DFT results

| Compound | Symmetry | experimental value | Method | Conduction-band effective mass [mₑ] |
|---|---|---|---|---|
| WMoTe4 | P-6m2, #187 | - | r²SCAN | 0.43 |
| CsYZnSe3 | Cmcm, #63 | - | r2SCAN+rVV10 | 0.63 |
| Ag5VS4Cl2 | Amm2, #38 | - | r2SCAN+rVV10 | 0.54 |
| PdSBr2 | P-1, #2 | - | r²SCAN | 1.12 |
| Ba3SbI3 | Pm-3m | - | r2SCAN+rVV10 | 0.45 |
| InSbO4 (indium antimonate) | P2/c, #13 | - | r²SCAN | 0.23 |
| BiCl3 | Pnnm | - | r2SCAN+D4 | 1.06 |
| KZnP | P63/mmc, #194 | - | r²SCAN | 0.19 |
| KCu3Se2 | C2/m, #12 | - | r2SCAN+rVV10 | 0.22 |
| ScSbO4 | P2/c, #13 | - | r²SCAN | 0.59 |
| PbSO3 | P21/m | - | r²SCAN | 0.76 |
| Cs2TlSbI6 | C2/m | - | r2SCAN+rVV10 | 0.27 |
| PtI2 (platinum(II) iodide) | Pnnm, #58 | - | r2SCAN+D4 | 0.99 |
| BaO (barium oxide) | P63/mmc, #194 | BaO (phase not stated): electron mass = 0.86 m_e (500 to 700 K, polaron, Hall mobility) | r²SCAN | 0.43 |
| CrOBr | Pmmn | - | r2SCAN+rVV10 | 1.58 |
| GaGe2As | R3m, #160 | - | r2SCAN+D4 | 0.18 |